| crystal | system | method | remark | Zn 1s binding energy shift in the initial-state approximation, relative to the Zn mean in the pristine film [eV] | initial-state zinc 1s core-electron binding energy minus that of the same atom without the defect [eV] |
|---|---|---|---|---|---|
| low-density amorphous InGaZnO<sub>4</sub> (5.24 g/cm³) | Zn atom (neighbours O at 1.98, 2.04, 2.09 and 2.14 Å; nearest metal Zn at 2.90 Å; 1.67 Å from the defect) at an O vacancy (charge +2; the missing O was bonded to 2 Ga and 1 Zn; nearest metals Zn at 1.7 Å, Ga at 2.6 Å, Ga at 2.8 Å, Ga at 3.6 Å and Ga at 3.7 Å) | r²SCAN | not checked against measurements; a learned potential made the glass; includes a lasting rearrangement of the glass; without the cell's charged background, about 0.2 eV higher per unit of positive charge; with the core hole its sign may differ | 0.67 | 0.47 |